First-principles data

Formula; Symmetry; System; Functional; Remark; Result
tetragonal SrTiO3; -; nearest-neighbor F_O–Al_Ti pair, charge +1, spin 1/2, on the O site with 4 Sr and 2 Ti at a mean 2.49 Å, about C1 symmetry, nucleus: Al with 5 O at 1.87 to 1.88 Å and 1 F at 2.00 Å, part of the defect, 1.87 Å from the atom with the most spin; HSE06 hybrid DFT; some of the distortion may be the host's own; "quadrupole coupling eQVzz/h of ²⁷Al 7.12 MHz; field-gradient asymmetry η 0.24; net spin on the atom (in its Voronoi cell) -0.012 electrons; net s spin on the atom (in its PAW sphere) -0.003 electrons; net p spin on the atom (in its PAW sphere) -0.005 electrons; net d spin on the atom (in its PAW sphere) -0.003 electrons"
monoclinic ZrO2; -; Sb diffusing interstitially, path: the lowest for long-range travel within one plane, charge -1; r2SCAN meta-GGA; not checked against measurements; migration barrier 1.67 eV
3C-SiC; -; C_i, 3C polytype, charge +1, D2 but nearly D2d symmetry, local vibrational mode: the only one, mainly a stretch of C-C; HSE06 at r2SCAN's lattice; -; harmonic wavenumber 1629 cm-1
(OH + H)/Ge(100)-(2×1) with one pair on every dimer and all pairs oriented alike along the row; -; "band of the Hf-N stretch of N bonded to two C and Hf (mixed with the rock of CH3 bonded to C; the highest in wavenumber of 3 such; one mode per cell) at the reacting site after the step O-H* + Hf(NEtMe)4 → O-Hf(NEtMe)3* + HNEtMe, 1.3 nm² per periodic cell"; rev-vdW-DF2; the product may have lower forms; harmonic wavenumber 556 cm-1
a-Ga-Zn-O (cation ratio Ga:Zn = 5:1); -; "Ga atom (bonded to 4 O; 2.93 Å from the defect) at interstitial H (charge -1; as a hydroxyl; nearest metals Ga at 2.4 Å, Ga at 2.5 Å, Ga at 2.9 Å, Ga at 3.0 Å and Ga at 3.2 Å)"; r2SCAN meta-GGA; "such values missed their lab check; a learned potential made the glass; metals trap two of the electrons; includes a lasting rearrangement of the glass"; "quadrupole coupling C_Q of ⁷¹Ga -22.6 MHz; field-gradient asymmetry η 0.33"
aqueous-phase reaction of HF with SiH2(SiH3)-SiH3 (Si cluster model) that breaks the Si-Si bond; -; 1 extra explicit H2O, 1 M etchant, associative mechanism; DLPNO-CCSD(T)/CBS//B3LYP-D4 plus ωB97M-V/SMD solvation; this method missed its lab check; "Gibbs energy barrier at 25 °C (largest rise from the reactants or any minimum reached first) 165.9 kJ/mol; log10 of the Eyring rate per bond in s⁻¹ (25 °C, 1 mol/L of etchant) -16.3"
interstitial O at the interface between SiO2 and Si0.75Ge0.25(001) strained to the Si lattice; -; 1.7 Å inside the Si0.75Ge0.25 from interface no. 1, bonded to 3 Si for the +2 charge state, to 2 Si for the 0 charge state; r2SCAN meta-GGA; "one site in one model; one charge is only metastable; the same calculation in HSE06 missed its lab check"; transition level above valence band of Si0.75Ge0.25 (+2/0) -0.83 eV
Si(110) surface with all other sites capped by H; -; band of the symmetric Si-H stretch of SiH3 bonded to Si (one mode per cell) at the reacting site after the step Si2H6(g) → SiH3* + SiH3* (at two bonded surface atoms (bare Si and bare Ge)), 1.3 nm² per periodic cell; DFT (PBEsol); "not checked against measurements; the product may have lower forms"; infrared intensity (per cell, field normal to the surface) 6.2 km/mol
4H-SiC(11-20) surface covered with H atoms; -; neutral O atom on C's site, A_cell = 1.07 nm²; r2SCAN+rVV10; the dopant has lost some of that site's bonds; change in the cell's outward dipole (with O in the third atomic layer, from the slab with O in the fifth atomic layer) 0.10 e Å
bcc Mo Σ13 (431)[-111] symmetric tilt grain boundary containing Sb; -; Mo substitutional site, 3.5 Å off the boundary plane, 1 solute/1.01 nm²; r2SCAN meta-GGA; this method missed its lab check; segregation energy from a substitutional site in bulk Mo (negative if bound) 0.08 eV
Al3Sc; Pm-3m; Zr_Al; optB86b-vdW on r2SCAN geometries; not checked against measurements; solution energy (against bulk Zr and bulk Al) 1.08 eV
gas-phase dissociation LaCl3(PMe3) → LaCl3 + PMe3; -; -; PBE0-D3(BJ)//ωB97X-D3(BJ); not checked against measurements; bond dissociation energy at 0 K 1.33 eV